First-principles data

At the r2SCAN+rVV10, from the elastic constants level, CdAs2O6 (space group P-31m) shows a longitudinal sound velocity v<sub>l</sub> (polycrystalline average) of 6.49 km/s, a S-wave velocity V<sub>S</sub> of the polycrystalline aggregate of 3.46 km/s and a Debye temperature (T<sub>D</sub>) derived from the elastic tensor of 505 K. At the r2SCAN+rVV10, from the elastic constants level, RbBe3H7 (space group P1) shows a longitudinal sound velocity v<sub>l</sub> (polycrystalline average) of 5.08 km/s, a S-wave velocity V<sub>S</sub> of the polycrystalline aggregate of 3.04 km/s and a Debye temperature (T<sub>D</sub>) derived from the elastic tensor of 449 K.